Calculated properties

Crystal, Space group, System, Theory, Calculated band gap [eV]
Ba2Sr2Se3Te, "I4/mmm, tetragonal", P = 4 GPa, HSE06, 2.4